Computed values

- Au2Ag3 [Immm, No. 71], (010)-oriented surface, 6.1 Å thick film: PBEsol surface energy 1.16 J/m2
- Hf4VN4 [I4/m, No. 87], (110)-oriented surface, 9.8 Å thick film: PET-OMat-S (machine-learned potential) surface energy 2.34 J/m2